DFT-LDA predicts that wurtzite tin carbide (started as wurtzite) (remark: doubtful: it includes the strain energy of another functional's geometry) has an energy difference ΔE with respect to the P63mc phase of -1.98 meV/atom.